crystal	case	method	remark	energy difference ΔE relative to the bulk tetragonal rutile (P42/mnm) phase [meV per cation]	ΔE_bulk of the parent crystal vs. rutile (P42/mnm) [meV per cation]
free-standing (110)-oriented anatase TiO2 film (I41/amd, 10 cation layers thick)	before adsorption	r2SCAN on r2SCAN+rVV10 geometries	not checked against measurements; these methods wrongly put other TiO2 phases below rutile	377.0	-42.5